Calculated properties

At the r2SCAN+rVV10 level, AlInN2 (110) [Pmc21] [wurtzite (10-10)] with an Au (111) [Fm-3m] overlayer shows a smallest cross-interface atomic separation of 2.25 Å and an interfacial dipole energy of 0.744 eV.